Simulation summary

[HSE06 on r2SCAN geometries] amorphous In2O3, O atom (bonded to 3 In; 3.48 Å from the defect) at an O vacancy (charge +2; the missing O was bonded to 3 In; nearest metals In at 2.0 Å, In at 2.1 Å, In at 2.2 Å, In at 3.4 Å and In at 3.6 Å) (remark: such values missed their lab check; a learned potential made the glass): C_Q(¹⁷O) = 5.82 MHz